phosphorus-doped oxide (PSG) with 1 P per 8 Si (Si32P4O74 cell), reaction P=O + NH3 → P(NH2)-OH of one molecule with one P=O bond, at one 1.45 Å bond picked for a low transition state and for a low product, with the attacked P bonded to 4 O, and the double bond's O to 1 P; r2SCAN on r2SCAN+rVV10 geometries (remark: the same calculation in r2SCAN+rVV10 missed its lab check on reaction energies; the glass is a bond-switching model); reaction energy (from the free gas and the empty glass, negative if favourable): 0.26 eV
reaction MoO2Br2(g) + 5 SiH3CH3(g) → MoSi2(s) + SiBr2(g) + 2 SiO(g) + 15/2 H2(g) + 5 CH3(g); ωB97M-V with measured sublimation enthalpies and rev-vdW-DF2's formation energy of the solid (remark: this method missed its lab check); reaction enthalpy at 298 K: 10.33 eV
V_O at a (100) 180° domain wall in tetragonal PbTiO3, with a and b clamped to SrTiO3, charge +2, defect at (0.5, 0.5, 0) of the non-polar parent's cell, one defect per 145 Å² of wall, wall moving held flat; r2SCAN+rVV10 (remark: not checked against measurements; uncorrected for its images' field, which can attract the wall); barrier for the wall to step through the defect (easier direction): 0.479 eV; barrier for the wall to step through the defect (harder direction): 0.479 eV; highest overall climb for the wall to pass the defect (easier direction): 1.079 eV; highest overall climb for the wall to pass the defect (harder direction): 1.080 eV
gas-phase dissociative electron attachment e⁻ + AlMe(NH2)2 → Al(NH2)2⁻ + CH3; PBE0-D3(BJ)//ωB97X-D3(BJ) (remark: not checked against measurements); thermochemical threshold energy at 0 K: 2.55 eV
two-atom system of uncharged Si and Sc in free space, lowest electronic state found, head-on collision, by centre-of-mass energy; scalar-relativistic CCSD(T) (remark: not checked against measurements); distance of closest approach (at 1 eV): 1.827 Å; distance of closest approach (at 3 eV): 1.691 Å; distance of closest approach (at 10 eV): 1.453 Å; distance of closest approach (at 30 eV): 1.204 Å; distance of closest approach (at 100 eV): 0.939 Å; distance of closest approach (at 300 eV): 0.668 Å
the gas-phase dissociation Ir(NH2) → Ir + NH2; CCSD(T)//ωB97X-D3(BJ) (remark: not checked against measurements); bond dissociation energy at 0 K: 3.11 eV
amorphous indium zinc oxide with an atomic In:Zn ratio of 1:1, O atom (bonded to 2 In and 1 Zn; 3.47 Å from the defect) at an O vacancy holding one H (charge -1; as H on metal; the missing O was bonded to 2 In and 1 Zn; nearest metals In at 1.9 Å, Zn at 2.1 Å, In at 2.2 Å, In at 3.2 Å and Zn at 3.6 Å); LAK on r2SCAN geometries (remark: such values missed their lab check; a learned potential made the glass; the structure isn't a minimum in HSE06; it may ionize in a larger cell; metals trap two of the electrons, and in HSE06 such forms are almost never as stable as charge +1); quadrupole coupling C_Q of ¹⁷O: -4.21 MHz
a 4-atom Co cluster on α-cristobalite SiO2(101) with 4.9 F per nm², lowest form found, unreacted with the surface; r2SCAN+rVV10 (remark: this method missed its lab check; rests on an intact structure that is metastable against reacting with the surface); binding energy per atom against isolated adatoms (positive if bound): 1.86 eV; energy to detach one atom as an isolated adatom: 2.81 eV; binding energy per atom against free atoms (positive if bound): 2.14 eV; energy to split into adsorbed clusters of 2 and 2 atoms: 2.81 eV
cubic ZrP, r2SCAN structure; PBEsol + Boltzmann transport with a constant mean free path (remark: the same calculation in r2SCAN missed its lab check); ordinary weak-field Hall coefficient at 295 K (negative if electron-like): -1.81 ×10⁻¹⁰ m³/C
gas-phase reaction AlCp3 → AlCp2 + Cp; CCSD(T)//PBE0-D3(BJ) (remark: not checked against measurements); bond dissociation enthalpy at 298 K: 269.5 kJ/mol
diamond (C), Na in an interstitial position (Na(i)), charge +1, no free-carrier scattering, 1e20 defects/cm³; HSE06 (partly with r2SCAN force constants) + T-matrix and Boltzmann transport (remark: the same calculation in r2SCAN missed its lab check on dopants that give free carriers; from a small supercell, whose images affect the defect strongly); lattice thermal conductivity at 300 K (with only the defect's force-constant change, as if it had no mass): 838 W/(m K)
initially bare TiN(100), then modified (N replaced by O: 8.4 per nm²), recoil ejection of Ti from the surface, kick along the outward normal to the Ti atom, which has 2 Ti-N and 3 Ti-O bonds to the surface and lies 0.36 Å below the highest atom, 0.71 nm² cell at 0 K, one trajectory after a recoil of 6.922 eV; r2SCAN molecular dynamics; greatest force pulling the Ti back: 2.78 eV/Å; rise of the Ti at the greatest force: 1.41 Å; angle of its flight from the normal (as the Ti comes clear): 21 degrees; kinetic energy of its lateral motion (as the Ti comes clear): 0.08 eV; kinetic energy of the slab (as the Ti comes clear): 0.28 eV; largest displacement in the slab (as the Ti comes clear): 0.28 Å